DFT results

Formula  Symmetry  Case  Method  Remark  Work function [eV]
MoVTe4  Cm  sheet, 1 layer  rVV10  doubtful  4.92
Ir₇Rh₃(010) slab  C2/m  3.8 Å thin film  LDA  -  5.42
CoPt₄  -  thin (101̄1)-oriented layer, parent-cubic {733} orientation, thickness of about 7 Å, with replacement of the outermost platinum by nickel  r2SCAN  -  5.22
BaAu₃Bi₃(0001) slab  P6₃/m  4.8 Å thin film  WC  -  2.34
TaPtAl(110) slab  F4̄3m  6.4 Å thin film  WC  -  4.14
RuB₂ (ruthenium diboride)  Pmmn  (110) surface, 9.7 Å thin film  MS0  -  5.22
AuCu(110) slab  Pm3̄m  4.3 Å thin film  HSE06  doubtful  4.96
Mg₂LaPt₂(100) slab  I4/mmm  6.1 Å thin film  N12  -  3.31
Au₄Cu₅Zn(100) slab  C2/m  13.4 Å thin film  HSEsol  -  4.72
Ca₂Sn₂AsP  -  thin (110)-oriented layer, thickness ~12 Å, Ba replacing the outermost Ca atoms  HISS+SOC  -  3.02
Y₂SnC(112̄0) slab  P6₃/mmc  3.6 Å thin film  EV93  doubtful  2.19
Ca₃Zn₂Ge₄(110) slab  C2/m  11.7 Å thin film  PBEsol  -  3.28
Mo5Pt4  I4/mmm  (110) surface, 17.7 Å film  HSE06  -  4.51
Hf3Se2  -  neutral Hf vacancy (8-fold site) in a sheet, 20-atom cell  WC  doubtful  4.14
MgLaZn  P-62m  (10-10) surface, 6.4 Å film  r2SCAN  -  2.71
Ti3Te2  I4/mmm  sheet, 2 layers  rVV10  -  4.25
Ni₂CuIn₂(101̄0) slab  P3̄m1  3.6 Å thin film  HSE06  -  3.95
Mn₂B (dimanganese boride)  I4/mcm  (100) surface, 5.0 Å thin film  LDA  doubtful: the pseudopotential, basis or grid may have caused an error  2.95
Zr₅Ga₃(101) slab  I4/mcm  9.5 Å thin film  HSE06  -  3.66
LaRhSi2  Cmcm  (001) surface, 4.2 Å film  r2SCAN  -  3.85
ScPd₂Sn  -  thin (101̄0)-oriented layer, approximately 12 Å thick, indexed in the ordered unit cell, with Pt on the outermost Pd sites  v2-sregTM  -  4.07
BaMgCu₂(112̄0) slab  R3̄m  6.8 Å thin film  TM  -  2.94
Sn₄S₅(001) slab  I4/m  11.1 Å thin film  vdW-DF3-opt1  -  4.79
Co4Pt3Ni  Immm  (010) surface, 7.5 Å film  PBEsol  -  5.18